Computed values

Crystal & System & Method & Remark & Result \\
\hline
bare Ta(110) substrate & ordered monolayer of the carboxylic acid C12H24O3 (R-COOH → RCOO* + ½ H2, R = 11-hydroxyundecyl), 2-molecule cell, 5.21 molecules/nm² & rev-vdW-DF2 & not checked against measurements; a carboxylate has bent over, and binds through its carbon too & ΔE$_{rxn}$ per molecule (vs uncoated surface + gas, negative if favourable) -4.11 eV; grafting energy per unit area from the vapour onto the ungrafted surface (negative = favourable) -21.4 eV/nm² \\
bare Ir(111) substrate & ordered monolayer of the thiol C12H10S (R-SH → RS* + ½ H2, R = biphenyl-4-yl), 2-molecule cell, 5.24 molecules/nm² & r²SCAN+rVV10 on rev-vdW-DF2 geometries & not checked against measurements; a thicker slab probably binds a little more strongly & ΔE$_{rxn}$ per molecule (vs uncoated surface + gas, negative if favourable) -2.18 eV \\
pristine (110) surface of rutile GeO$_{2}$ & ordered monolayer of the carboxylic acid C9H18O2 (R-COOH → RCOO* + H*, R = octyl, H* on a surface anion), 2-molecule cell, 3.74 molecules/nm² & optB88-vdW on rev-vdW-DF2 geometries & not checked against measurements; sensitive to the slab's thickness & ΔE$_{rxn}$ per molecule (vs uncoated surface + gas, negative if favourable) -2.89 eV \\
bare tetragonal SrTiO3(001), SrO-ended & ordered monolayer of the carboxylic acid C13H26O2 (R-COOH → RCOO* + H*, R = dodecyl, H* on a surface anion), 4.95 molecules per nm², 3 per cell & rev-vdW-DF2 & not checked against measurements; includes a rearrangement of the surface & ΔE$_{rxn}$ per molecule (vs uncoated surface + gas, negative if favourable) -2.91 eV; grafting energy per unit area from the vapour onto the ungrafted surface (negative = favourable) -14.4 eV/nm² \\
clean GaN(10-10) surface & ordered monolayer of the thiol C12H23F3S (R-SH → RS* + H*, R = 12,12,12-trifluorododecyl, H* on a surface anion), 2-molecule cell, 2.43 molecules/nm² & BEEF-vdW on rev-vdW-DF2 geometries & not checked against measurements & ΔE$_{rxn}$ per molecule (vs uncoated surface + gas, negative if favourable) -3.29 eV \\
4H-SiC(0001), with one OH on each top Si atom & ordered monolayer of the silanetriol C11H26O4Si (O-H* + R-Si(OH)3 → O-Si(OH)2R* + H2O, R = 11-hydroxyundecyl), 1-molecule cell, 4.07 molecules/nm² & BEEF-vdW on rev-vdW-DF2 geometries & not checked against measurements; on the hexagonally stacked one of this polytype's two terraces; the silanes aren't cross-linked & ΔE$_{rxn}$ per molecule (vs uncoated surface + gas, negative if favourable) -0.71 eV \\
bare NiAl(110) & ordered monolayer of the amine C18H39N (R-NH2 → RNH2*, R = octadecyl), 4.33 molecules per nm², 1 per cell & rev-vdW-DF2 & not checked against measurements & ΔE$_{rxn}$ per molecule (vs uncoated surface + gas, negative if favourable) -2.24 eV; grafting energy per unit area from the vapour onto the ungrafted surface (negative = favourable) -9.7 eV/nm²; bare-surface work function Φ$_{0}$ 4.97 eV \\
bare Pd(111) substrate & ordered monolayer of the carboxylic acid C19H38O2 (R-COOH → RCOO* + ½ H2, R = octadecyl), 1-molecule cell, 5.09 molecules/nm² & r²SCAN+rVV10 on rev-vdW-DF2 geometries & not checked against measurements; r2SCAN+rVV10's magnetism here may be an artefact & ΔE$_{rxn}$ per molecule (vs uncoated surface + gas, negative if favourable) -1.78 eV; bare-surface work function Φ$_{0}$ 5.34 eV \\
bare RuO2(110) & ordered monolayer of the thiol C8H18S (R-SH → RS* + H*, R = octyl, H* on a surface anion), 3.4 molecules per nm², 2 per cell & rev-vdW-DF2 & not checked against measurements; r2SCAN+rVV10's magnetism here may be an artefact; without spin, though the layer may be magnetic & ΔE$_{rxn}$ per molecule (vs uncoated surface + gas, negative if favourable) -2.65 eV; grafting energy per unit area from the vapour onto the ungrafted surface (negative = favourable) -9.0 eV/nm² \\
clean ZrN(100) surface & ordered monolayer of the thiol C12H26S (R-SH → RS* + ½ H2, R = dodecyl), 2-molecule cell, 3.82 molecules/nm² & optB88-vdW on rev-vdW-DF2 geometries & not checked against measurements & ΔE$_{rxn}$ per molecule (vs uncoated surface + gas, negative if favourable) -3.37 eV \\
pristine (110) surface of rutile SnO$_{2}$ & ordered monolayer of the carboxylic acid C19H38O2 (R-COOH → RCOO* + H*, R = octadecyl, H* on a surface anion), 1-molecule cell, 2.33 molecules/nm² & r²SCAN+rVV10 on rev-vdW-DF2 geometries & not checked against measurements; sensitive to the slab's thickness & ΔE$_{rxn}$ per molecule (vs uncoated surface + gas, negative if favourable) -4.29 eV \\
clean β-Ga$_{2}$O$_{3}$(010) & ordered monolayer of the amine C6H7N (R-NH2 → RNH2*, R = phenyl), 2-molecule cell, 2.91 molecules/nm² & r²SCAN+rVV10 on rev-vdW-DF2 geometries & not checked against measurements; the uncoated surface has a lower, rebuilt form & ΔE$_{rxn}$ per molecule (vs uncoated surface + gas, negative if favourable) -1.93 eV \\
bare Ni(111) substrate & ordered monolayer of the sulfonic acid C8H18O3S (R-SO3H → RSO3* + ½ H2, R = octyl), 1-molecule cell, 3.21 molecules/nm² & rev-vdW-DF2 & not checked against measurements & ΔE$_{rxn}$ per molecule (vs uncoated surface + gas, negative if favourable) -1.65 eV; grafting energy per unit area from the vapour onto the ungrafted surface (negative = favourable) -5.3 eV/nm²; bare-surface work function Φ$_{0}$ 5.36 eV \\
α-quartz SiO2(10-10) with 7.6 vicinal silanols per nm² & ordered monolayer of the aminosilane C14H16F17NSi (O-H* + R-SiMe2(NMe2) → O-SiMe2R* + HNMe2, R = 1H,1H,2H,2H-perfluorodecyl), 2-molecule cell, 2.55 molecules/nm² & optB88-vdW on rev-vdW-DF2 geometries & not checked against measurements & ΔE$_{rxn}$ per molecule (vs uncoated surface + gas, negative if favourable) -1.73 eV \\
bare rutile TiO2(110) & ordered monolayer of the alcohol C18H38O (R-OH → RO* + H*, R = octadecyl, H* on a surface anion), 2.61 molecules per nm², 1 per cell & BEEF-vdW on rev-vdW-DF2 geometries & not checked against measurements; sensitive to the slab's thickness & ΔE$_{rxn}$ per molecule (vs uncoated surface + gas, negative if favourable) -1.99 eV \\
bare Al(111) substrate & ordered monolayer of the amine C12H27N (R-NH2 → RNH2*, R = dodecyl), 2-molecule cell, 4.15 molecules/nm² & optB88-vdW on rev-vdW-DF2 geometries & not checked against measurements; a thicker slab binds a little more weakly & ΔE$_{rxn}$ per molecule (vs uncoated surface + gas, negative if favourable) -1.98 eV \\